DFT results

DFT-PBE run on tetragonal In₄Sr (space group I4/mmm) finished: net magnetic moment μ = 0.00 μB/atom
r2SCAN+rVV10 run on orthorhombic Cs₃IO₄ (space group Imm2) finished: net magnetic moment μ = 0.00 μB/atom
DFT-r2SCAN run on monoclinic CaPtC₂N₂ (space group P2₁/m) finished: net magnetic moment μ = 0.00 μB/atom
DFT-r2SCAN run on orthorhombic Al₄Pa (space group Imma) finished: net magnetic moment μ = 0.00 μB/atom